the gas-phase dissociative electron attachment e⁻ + InCl2(dmp) → InCl(dmp) + Cl⁻, dmp: 3-dimethylaminopropyl
functional: r2SCAN-D4//ωB97X-D3(BJ)
remark: not checked against measurements
0 K thermochemical limit for the reaction: 0.57 eV